Computed values

Task: estimate the r²SCAN result for TiVGaC (space group P-3m1).
Answer: theoretical density 5.92 g/cc, E_hull (compound itself excluded from the hull) 9 meV/atom, energy of cohesion 5.66 eV atom⁻¹ and electronic density of states at the Fermi level N(EF) 0.34 per eV per atom

Q: What does r²SCAN give for CeRu4Sb12 (space group Im-3)?
A: The theoretical density is 8.21 g/cc, the E_hull (compound itself excluded from the hull) is -24 meV/atom, the energy of cohesion is 3.91 eV atom⁻¹ and the electronic density of states at the Fermi level N(EF) is 0.31 per eV per atom.

Task: estimate the r²SCAN result for PtCrO4 (space group I4_1md).
Answer: theoretical density 8.46 g/cc, E_hull (compound itself excluded from the hull) -3 meV/atom, energy of cohesion 4.83 eV atom⁻¹ and electronic density of states at the Fermi level N(EF) 0.31 per eV per atom

Task: estimate the r²SCAN result for Na2Mg3F8 (space group C2/m).
Answer: theoretical density 2.79 g/cc, E_hull (compound itself excluded from the hull) 40 meV/atom and energy of cohesion 4.65 eV atom⁻¹

Q: What does r²SCAN give for Pt7Cu (space group Fm-3m)?
A: The theoretical density is 19.96 g/cc, the E_hull (compound itself excluded from the hull) is -10 meV/atom, the energy of cohesion is 5.54 eV atom⁻¹ and the electronic density of states at the Fermi level N(EF) is 1.16 per eV per atom.
Measurements on it find a density of 19.958 g/cm³ (kitagohaite, Ca7Ge type, calculated from X-ray cell).

Task: estimate the r²SCAN result for Zr5CuSn3 (space group P63/mcm).
Answer: theoretical density 7.64 g/cc, E_hull (compound itself excluded from the hull) -16 meV/atom, energy of cohesion 5.25 eV atom⁻¹ and electronic density of states at the Fermi level N(EF) 0.75 per eV per atom

Q: What does r²SCAN give for Ba4Sc3O10 (space group I4/mmm)?
A: The theoretical density is 5.35 g/cc, the E_hull (compound itself excluded from the hull) is 91 meV/atom, the energy of cohesion is 5.89 eV atom⁻¹ and the electronic density of states at the Fermi level N(EF) is 0.64 per eV per atom.

Task: estimate the r2SCAN+rVV10 result for TiVP (space group Pnma).
Answer: theoretical density 5.30 g/cc, energy of cohesion 5.40 eV atom⁻¹ and electronic density of states at the Fermi level N(EF) 0.411 per eV per atom